Calculated properties

Compound, Space group, System, Theory, Remark, Result
HfTi2C2N, "P3m1, No. 156", -, PET-OMat-S (machine-learned potential), -, formation energy -1.22 eV/atom
InSb3SeTe5, "R3m, No. 160", "gallium on the indium site (Ga_{In}), 1-in-4 replacement", r²SCAN+D3(BJ), -, electronic DOS in a window of about ±0.4 eV centered on the Fermi energy 0.151 states/eV per atom
CaPd12Sn3, "P4/mmm, No. 123", "lead on the tin site (Pb_{Sn}) (site 2 of 2), 1-in-6 replacement", DFT (PBEsol), -, energy of substitution 0.99 eV
Cs2CoSeSF, "P3m1, No. 156", -, hybrid DFT (HSE06), -, atomic volume 23.3 Å3/atom
Be3Zn2CdSe3Te3, "P31m, No. 157", -, DFT (PBEsol), -, ε_∞ (isotropic average) 7.440; static refractive index n(0) averaged over directions 2.728
ZrTiAs2Te2, "Imm2, No. 44", "neutral arsenic-on-titanium antisite defect (As_{Ti}), 30-atom supercell", hybrid DFT (HSE06), -, electronic DOS in a window of about ±0.4 eV centered on the Fermi energy 0.241 states/eV per atom
Pb3Sn2S3Se2, I4mm, "(100) surface, 8.4 Å film", DFT (r2SCAN), -, "computed direct gap E_g,dir 1.177 eV"
PbFAt, -, 2D slab, HSE03, -, ionization potential 6.40 eV
Nb8NiPt3, I4mm, -, DFT (PBEsol), -, electronic DOS in a window of about ±0.4 eV centered on the Fermi energy 0.847 states/eV per atom; VRH shear modulus G 60.91 GPa; Hill-averaged Young's modulus 166.7 GPa; max. Γ phonon freq. (computed cell) 243.7 cm-1; ΔE_mix vs. P4/nmm Nb2Pt and P4/nmm Nb2Ni -1.598 meV atom⁻¹; Poisson's ratio (Hill) 0.368
hexagonal Gd2O2S, P-3m1, "(11-20) surface, 3.8 Å film", DFT (r2SCAN), -, surface energy 1.12 J/m2
Mg3HfAu4, "P4/mmm, No. 123", -, PET-OMAD-S (machine-learned potential), -, bulk modulus K 93 GPa
RuSn, Pm-3m, "(110) surface, 18.1 Å film", DFT (PBEsol), doubtful, vacuum work function 4.71 eV